First-principles data

[RPBE-D3//r2SCAN+rVV10] HBr adsorbate on a hydroxylated monoclinic ZrO2(001) surface with a bridging OH coverage of 7.5 per nm², non-dissociative adsorption, θ = 0.93 nm⁻² (remark: not checked against measurements; at best metastable, as a reacted form is lower in r2SCAN+rVV10): electronic adsorption energy ΔE_ads, exothermic negative = -0.40 eV
[ωB97M-V//r2SCAN+rVV10] O2 on an amorphous Ta2O5 film surface with [OH] = 4.7 nm⁻², non-dissociative adsorption, θ = 0.79 nm⁻² (remark: not checked against measurements; one small patch, and a learned potential made the glass; the surface is metastable, as it has a lower form): electronic adsorption energy ΔE_ads, exothermic negative = -0.21 eV
[rev-vdW-DF2] SiH2I2 adsorbed on the Ni/Si-terminated (111) surface of NiSi precovered with 1.9 Me-amd per nm², 1.54 nm² cell, Me-amd: N,N'-dimethylacetamidinate (remark: this method missed its lab check on clean surfaces; a pose with a barely broken bond is lower; an adsorbed state may be short-lived; it may split as it lands; the search may have missed a lower arrangement of the layer): adsorbate binding energy (negative = attractive) = -0.66 eV
[rev-vdW-DF2] CHCOH adsorbed on the Al/Ru termination of RuAl(110) (remark: this method missed its lab check): adsorbate binding energy (negative = attractive) = -3.42 eV, formation energy relative to CH4(g), H2O(g) and H2(g) = 2.08 eV
[rev-vdW-DF2//r2SCAN+rVV10] SiH2I2 on fluorinated bixbyite In2O3(111) (3.4 bridging F/nm²), non-dissociative adsorption, θ = 0.56 nm⁻² (remark: not checked against measurements; partly dissociated, with a bond stretched by over 18%; at best metastable, as a reacted form is lower in r2SCAN+rVV10; a bond of the surface opens): electronic adsorption energy ΔE_ads, exothermic negative = -1.54 eV
[optB88-vdW//rev-vdW-DF2] MoO2Br2* on Br-precovered Mo(321), 6.3 Br nm⁻², supercell area of 1.11 nm² (remark: the same calculation in rev-vdW-DF2 missed its lab check on clean surfaces; the layer rearranges into a higher form than its reference, and a lower one may exist): adsorbate binding energy (negative = attractive) = -3.41 eV
[RPBE-D3//r2SCAN+rVV10] adsorbed TaCl5 on rutile TiO2(110) after fluorination to 5.2 terminal plus 5.2 bridging F per nm², non-dissociative adsorption, θ = 0.87 nm⁻² (remark: not checked against measurements; depends on the slab's thickness; the surface is metastable, as it has a lower form): electronic adsorption energy ΔE_ads, exothermic negative = -0.48 eV
[r2SCAN+rVV10//rev-vdW-DF2] TiBr4(ads) on TiSi2(111) (C54 phase, Si-terminated, precovered with CH3 at 8.8 × 10¹⁴ cm⁻²), supercell area of 1.36 nm² (remark: the same calculation in rev-vdW-DF2 missed its lab check on clean surfaces; the surface itself rearranges; may include a further rebuilding of the surface): adsorbate binding energy (negative = attractive) = -0.60 eV
[optB88-vdW//rev-vdW-DF2] SiH2I2 adsorbed on a silicon-terminated Mo3Si(110) slab precovered with 8.9 chlorine atoms per nm², supercell area of 1.35 nm² (remark: the same calculation in rev-vdW-DF2 missed its lab check on clean surfaces; it may split as it lands): adsorbate binding energy (negative = attractive) = -0.55 eV
[r2SCAN+rVV10] RuCp2 adsorbed on bare tetragonal SrTiO3(001), SrO-ended, non-dissociative adsorption, θ = 0.83 nm⁻² (remark: not checked against measurements; the real surface's reconstruction is left out): electronic adsorption energy ΔE_ads, exothermic negative = -1.00 eV
[r2SCAN+rVV10//rev-vdW-DF2] SiH4 at Si-terminated MoSi2(112) (tetragonal polymorph) precovered by 9.7 CO per nm², supercell area of 1.24 nm² (remark: the same calculation in rev-vdW-DF2 missed its lab check on clean surfaces; the surface itself rearranges; an adsorbed state may be short-lived; the layer has a lower arrangement that the search missed; may include a further rebuilding of the surface): adsorbate binding energy (negative = attractive) = -0.35 eV, change in adsorption energy relative to the clean surface (positive = weaker binding) = -0.13 eV
[rev-vdW-DF2//r2SCAN+rVV10] CO on InP(100)(2×2) terminated by P dimers carrying one H per dimer, non-dissociative adsorption, θ = 0.72 nm⁻² (remark: not checked against measurements; at best metastable, as a reacted form is lower in r2SCAN+rVV10; a bond of the surface opens): electronic adsorption energy ΔE_ads, exothermic negative = -0.24 eV
[r2SCAN+rVV10//rev-vdW-DF2] adsorbed CH3 on Al-terminated Ni2Al3(10-11) (remark: the same calculation in rev-vdW-DF2 missed its lab check): adsorbate binding energy (negative = attractive) = -2.53 eV, formation energy referenced to gas-phase CH4 and H2 = -0.19 eV
[r2SCAN+rVV10] Mo(CO)6 adsorbed on bare GaAs(110), coverage 0.74 per nm², intact (remark: this method missed its lab check): electronic adsorption energy ΔE_ads, exothermic negative = -0.57 eV
[optB88-vdW//rev-vdW-DF2] Ni(acac)2 adsorbed on Al/Ni-terminated NiAl(110) precovered with 4.9 C2H5 per nm², 1.64 nm² cell, acac: acetylacetonate (remark: the same calculation in rev-vdW-DF2 missed its lab check on clean surfaces): adsorbate binding energy (negative = attractive) = -1.05 eV
[vdW-DF2] O3 on an initially clean (100) surface of TiC, non-dissociative adsorption, θ = 0.82 nm⁻² (remark: the same calculation in r2SCAN+rVV10 missed its lab check; at best metastable, as a reacted form is lower in r2SCAN+rVV10): electronic adsorption energy ΔE_ads, exothermic negative = -2.56 eV
[optB88-vdW//rev-vdW-DF2] Si2H6* on F-precovered Ru(0001), 11.8 F nm⁻², supercell area of 1.02 nm² (remark: the same calculation in rev-vdW-DF2 missed its lab check on clean surfaces; it may split as it lands): adsorbate binding energy (negative = attractive) = -1.32 eV
[r2SCAN+rVV10//rev-vdW-DF2] cyclo[C(CH3)(SiCl3)CHCHCHCH] adsorbed on Sc/Si-terminated ScSi(010) (axes c < a < b) (remark: the same calculation in rev-vdW-DF2 missed its lab check; some starts fell apart, so it may be short-lived): adsorbate binding energy (negative = attractive) = -1.53 eV, formation energy with CH4(g), SiH4(g), HCl(g) and H2(g) as reference species = 3.24 eV
[r2SCAN+rVV10] W(CO)6 adsorbed on a free monolayer of WSe2, coverage 0.66 per nm², intact (remark: not checked against measurements): electronic adsorption energy ΔE_ads, exothermic negative = -0.37 eV
[ωB97M-V//r2SCAN+rVV10] Hf(NMe2)4 adsorbed on β-Si3N4(0001) with 6.0 Si-H and 6.0 NH per nm², non-dissociative adsorption, θ = 0.67 nm⁻² (remark: not checked against measurements): electronic adsorption energy ΔE_ads, exothermic negative = -1.02 eV
[r2SCAN+rVV10//rev-vdW-DF2] Ir(hfac)(CO)2 adsorbed on Ir(211) precovered with 5.5 CH3 per nm², 1.82 nm² cell, hfac: hexafluoroacetylacetonate (remark: the same calculation in rev-vdW-DF2 missed its lab check on clean surfaces): adsorbate binding energy (negative = attractive) = -3.39 eV
[r2SCAN+rVV10] MgCp2 adsorbed on fluorinated bixbyite Y2O3(111), with 3.1 bridging F per nm², non-dissociative adsorption, θ = 0.52 nm⁻² (remark: not checked against measurements; partly dissociated, with a bond stretched by over 18%): electronic adsorption energy ΔE_ads, exothermic negative = -2.05 eV
[r2SCAN+rVV10//rev-vdW-DF2] SiF3CH3 adsorbed on Co/Si-terminated CoSi2(110) (remark: the same calculation in rev-vdW-DF2 missed its lab check): adsorbate binding energy (negative = attractive) = -0.38 eV, formation energy with CH4(g), SiH4(g), HF(g) and H2(g) as reference species = -4.50 eV
[rev-vdW-DF2] adsorbed SiH4 on tetragonal WSi2(112) (Si termination, Si precoverage 7.2 nm⁻²), supercell area of 1.24 nm² (remark: this method missed its lab check on clean surfaces): adsorbate binding energy (negative = attractive) = -0.29 eV, change in adsorption energy relative to the clean surface (positive = weaker binding) = -0.06 eV